DFT results

Formula; Case; Functional; Remark; Result
amorphous In-Ga-Zn-O (In:Ga:Zn = 1:3:2); "O atom (bonded to 1 In, 2 Ga and 1 Zn; 3.02 Å from the defect) at an O vacancy (charge +2; the missing O was bonded to 1 In and 2 Ga; nearest metals Ga at 2.2 Å, In at 2.6 Å, Ga at 3.0 Å, Zn at 3.4 Å and In at 3.5 Å)"; r2SCAN; "such values missed their lab check; a learned potential made the glass; includes a lasting rearrangement of the glass"; "quadrupole coupling C_Q of ¹⁷O -2.76 MHz; field-gradient asymmetry η 0.74"
amorphous In-Ga-Zn-O (In:Ga:Zn = 4:1:1); O atom (bonded to 1 Ga and 3 Zn at 1.83 to 2.19 Å), defect-free quenched configuration #1; HSE06 on r2SCAN geometries; "such values missed their lab check; a learned potential made the glass"; quadrupole coupling C_Q of ¹⁷O -1.48 MHz
In₂O₃ in the amorphous phase; "O atom (bonded to 3 In; 3.19 Å from the defect) at interstitial H (charge -1; as a hydroxyl; nearest metals In at 2.6 Å, In at 2.7 Å, In at 3.0 Å, In at 3.2 Å and In at 3.2 Å)"; LAK on r2SCAN geometries; "such values missed their lab check; a learned potential made the glass; it may ionize in a larger cell; metals trap two of the electrons, and in HSE06 such forms are almost never as stable as charge +1; includes a lasting rearrangement of the glass"; quadrupole coupling C_Q of ¹⁷O 3.58 MHz
amorphous In-Ga-Zn-O (In:Ga:Zn = 2:1:1); "O atom (of a hydroxyl; neighbours Zn at 1.98 Å (which has 5 O), In at 2.06 Å (5 O); H at 0.985 Å; 0.98 Å from the defect) at interstitial H (charge +1; as a hydroxyl; nearest metals Zn at 2.5 Å, In at 2.5 Å, In at 2.6 Å, Ga at 2.7 Å and In at 3.1 Å)"; LAK on r2SCAN geometries; "such values missed their lab check; a learned potential made the glass; the sign means little, as η is near 1"; "quadrupole coupling C_Q of ¹⁷O 5.38 MHz; field-gradient asymmetry η 0.98"